Computed values

With GGA-PBE, we obtain for spinel CoNi2S4 (at 12 GPa) a density of states within about 0.4 eV of the Fermi energy of 0.435 states/eV per atom.
Calculations on Nb4S3Se4Te (P3m1) (constrained to the Mo4S3Se4Te lattice) with DFT-LDA (remark: doubtful) yield a density of states within about 0.4 eV of the Fermi energy of 0.792 states/eV per atom.
Calculations on TaNb2C3 (P2/m) (constrained to the TaNb2N3 lattice) with r2SCAN meta-GGA yield a density of states within about 0.4 eV of the Fermi energy of 0.315 states/eV per atom.
With GGA-PBEsol, we obtain for LiV2O4 (P2_1/m) a density of states within about 0.4 eV of the Fermi energy of 0.521 states/eV per atom, an electron spin polarization in an energy window around E_F of 85.20 % and a maximum site-projected spin moment of 1.356 μ_B.
Calculations on WMo7N8 (P3m1) (-0.5% equibiaxial strain in (0001)) with GGA-PBEsol yield a density of states within about 0.4 eV of the Fermi energy of 0.403 states/eV per atom, a strain energy E_s of 1.124 meV per atom and a half-trace of the in-plane stress tensor (compression negative) of -3.277 GPa.
With GGA-PBEsol, we obtain for CoNi3Si2 (P21/m) (+3.6% biaxial strain in the (001) plane) a density of states within about 0.4 eV of the Fermi energy of 0.549 states/eV per atom and a half-trace of the in-plane stress tensor (compression negative) of 10.55 GPa.
Calculations on Mo2Re2SSe7 (P3m1) (at 6 GPa) with rev-vdW-DF2 yield a density of states within about 0.4 eV of the Fermi energy of 0.492 states/eV per atom.
Calculations on TaNbAl4 (P2) with revPBE yield a density of states within about 0.4 eV of the Fermi energy of 0.589 states/eV per atom.
With GGA-PBE, we obtain for NaYZn6P5 (I4mm) a density of states within about 0.4 eV of the Fermi energy of 0.224 states/eV per atom.
Calculations on Al4ZrC4 (P-3m1) with GGA-PBE yield a density of states within about 0.4 eV of the Fermi energy of 0.121 states/eV per atom.
With SCAN, we obtain for orthorhombic copper germanium selenide a density of states within about 0.4 eV of the Fermi energy of 0.169 states/eV per atom.
With TPSS, we obtain for Mg4WSiO8 (P3m1) a density of states within about 0.4 eV of the Fermi energy of 0.416 states/eV per atom.
With PBE+D3(BJ), we obtain for V2S3Se (P3m1) (constrained to the Sn2S3Se lattice) a density of states within about 0.4 eV of the Fermi energy of 1.007 states/eV per atom, an electron spin polarization in an energy window around E_F of 84.07 % and a maximum site-projected spin moment of 1.383 μ_B.
With GGA-PBEsol, we obtain for HfVTi2O8 (Cmmm) (-0.8% [100] uniaxial strain) (remark: doubtful) a density of states within about 0.4 eV of the Fermi energy of 0.275 states/eV per atom and an electron spin polarization in an energy window around E_F of 90.60 %.
With GGA-PBEsol, we obtain for cementite-type Pd3P (-1.6% [010] uniaxial strain) a density of states within about 0.4 eV of the Fermi energy of 0.382 states/eV per atom, a strain energy E_s of 1.638 meV per atom and a uniaxial normal stress (compression negative) of -2.046 GPa.
Calculations on Nb2TaGeO8 (Pmm2) (at 8 GPa) with AM05 yield a density of states within about 0.4 eV of the Fermi energy of 0.380 states/eV per atom.
With GGA-PBEsol, we obtain for Hf2ZrNbO8 (Pmm2) (+1.5% biaxial strain in the (001) plane) (remark: doubtful) a density of states within about 0.4 eV of the Fermi energy of 0.253 states/eV per atom.
With GGA-PBE, we obtain for Lu2Ru2GeSi (Pmn2_1) a density of states within about 0.4 eV of the Fermi energy of 0.662 states/eV per atom.
With r2SCAN meta-GGA, we obtain for YMn3V3Ge6 (P6mm) (constrained to the YMn3Nb3Ge6 lattice) a density of states within about 0.4 eV of the Fermi energy of 0.595 states/eV per atom, an electron spin polarization in an energy window around E_F of -30.25 % and a maximum site-projected spin moment of 3.753 μ_B.
With RPBE, we obtain for Mo3ReS8 (P-6m2) (at 1.5 GPa) a density of states within about 0.4 eV of the Fermi energy of 0.247 states/eV per atom.
With r2SCAN meta-GGA, we obtain for Al6N5P (P3m1) a density of states within about 0.4 eV of the Fermi energy of 0.059 states/eV per atom.
Calculations on TaNbC2 (P-6) (at 5 GPa) with r2SCAN meta-GGA yield a density of states within about 0.4 eV of the Fermi energy of 0.459 states/eV per atom.
With r2SCAN+D3(BJ), we obtain for NbReS2Te2 (Pmn21) a density of states within about 0.4 eV of the Fermi energy of 0.317 states/eV per atom.
Calculations on Al4Zr2C5 (R-3m) (-1.5% biaxial strain in the (0001) plane) with TPSS yield a density of states within about 0.4 eV of the Fermi energy of 0.172 states/eV per atom.
With DFT-LDA, we obtain for IrAgRuAl9 (P4mm) a density of states within about 0.4 eV of the Fermi energy of 0.396 states/eV per atom.
With vdW-DF-cx, we obtain for Sn4S2Se3Te3 (P3m1) (constrained to the Pt4S2Se3Te3 lattice) a density of states within about 0.4 eV of the Fermi energy of 0.349 states/eV per atom.
Calculations on VTa2C3 (P-3m1) with WC+SOC yield a density of states within about 0.4 eV of the Fermi energy of 0.405 states/eV per atom.
Calculations on Cu2Cd3Sn3O8 (P4mm) with optB88-vdW yield a density of states within about 0.4 eV of the Fermi energy of 0.265 states/eV per atom and a maximum site-projected spin moment of 0.000 μ_B.
Calculations on dicobalt germanide (Pnma) with r2SCAN meta-GGA yield a density of states within about 0.4 eV of the Fermi energy of 0.725 states/eV per atom, an electron spin polarization in an energy window around E_F of -42.98 % and a maximum site-projected spin moment of 1.209 μ_B.
Calculations on LuPtBi (P-43m) with optB86b-vdW (remark: doubtful) yield a density of states within about 0.4 eV of the Fermi energy of 0.557 states/eV per atom.
With GGA-PBEsol, we obtain for Ruddlesden–Popper Sr3Co2O5Cl2 (+1% equibiaxial strain in (001)) a density of states within about 0.4 eV of the Fermi energy of 0.569 states/eV per atom, an electron spin polarization in an energy window around E_F of -67.73 %, a strain energy E_s of 1.689 meV per atom and a half-trace of the in-plane stress tensor (compression negative) of 1.660 GPa.
With GGA-PBEsol, we obtain for MnP-type nickel germanide a density of states within about 0.4 eV of the Fermi energy of 0.342 states/eV per atom.